First-principles data

| Formula | System | Method | Remark | ¹⁷O quadrupolar coupling constant C_Q [MHz] |
|---|---|---|---|---|
| amorphous form of InGaZnO4 | O atom (bonded to 1 Ga and 2 Zn; 3.47 Å from the defect) at an O vacancy holding two H (charge +2; as one H on metal and a hydroxyl; the missing O was bonded to 1 Ga and 3 Zn; nearest metals Zn at 1.8 Å, Zn at 1.9 Å, Zn at 2.7 Å, Ga at 3.1 Å and In at 3.4 Å) | HSE06 on r2SCAN geometries | such values missed their lab check; a learned potential made the glass | -3.35 |